Q: What does MS2 give for a substitutional tungsten impurity at the manganese site in B2 NiMn in Pm-3m (12.5% W)?
A: The DOS within ~0.4 eV of EF is 0.818 states/eV per atom, the spin polarization around the Fermi energy is -46.60 %, the total spin moment per cell is 34.18 Bohr magnetons and the maximum atom-resolved spin moment is 3.730 Bohr magnetons.

Q: What does TM give for a neutral Pd vacancy (next to 4 As) in Zr3Pd3NiAs4 in Pm (33-atom cell)?
A: The DOS within ~0.4 eV of EF is 0.317 states/eV per atom.

Q: What does GGA-PBEsol give for Bi substituting for Se (site 1 of 3) in Ag2MnSbSe4 in Pmn21 (6.25% Bi)?
A: The DOS within ~0.4 eV of EF is 0.315 states/eV per atom, the spin polarization around the Fermi energy is 48.63 %, the total spin moment per cell is 15.49 Bohr magnetons and the maximum atom-resolved spin moment is 3.843 Bohr magnetons.

Q: What does HSE give for Ag8As in I4/mmm?
A: The DOS within ~0.4 eV of EF is 0.252 states/eV per atom.

Q: What does optB88-vdW give for Nb4W5 in I4/mmm?
A: The DOS within ~0.4 eV of EF is 0.623 states/eV per atom.

Task: estimate the GGA-PBEsol result for P substituting for N (site 2 of 3) in Nb6CN5 in P-6m2 (1 in 20).
Answer: DOS within ~0.4 eV of EF 0.298 states/eV per atom

Q: What does r²SCAN give for a substitutional molybdenum impurity at the cobalt site in full-Heusler FeCo2Ge (1 in 16)?
A: The DOS within ~0.4 eV of EF is 0.239 states/eV per atom, the spin polarization around the Fermi energy is 50.65 %, the total spin moment per cell is 45 Bohr magnetons and the maximum atom-resolved spin moment is 3.134 Bohr magnetons.

Task: estimate the GGA-PBEsol result for MgScPtCu in F-43m.
Answer: DOS within ~0.4 eV of EF 0.565 states/eV per atom